DFT results

compound & symmetry & functional & calculated band gap [eV] \\
\hline
triclinic C$_{11}$H$_{14}$N$_2$OS & P$\bar{1}$ & HSE & 4.12 \\